r²SCAN on HSE06 geometries gives the C–C complex (CO–CO) in o-hafnia (space group No. 29) (charge -1, spin 1/2, on the O site with 4 Hf at a mean 2.18 Å and the O site with 4 Hf at a mean 2.18 Å, about C1 symmetry, nucleus: Hf with 6 O at 2.05 to 2.42 Å and 1 C at 2.52 Å, 2.52 Å from the atom with the most spin) (remark: hardly checked against measurements for such a metal; the electron may be partly the host's own; the orbital term is left out, and may be large; the isotropic part lacks core polarization) a ¹⁷⁷Hf Fermi contact hyperfine interaction of 47.5 MHz and a dipolar ¹⁷⁷Hf hyperfine coupling constant T (A∥ = a_iso + 2T) of 5.95 MHz.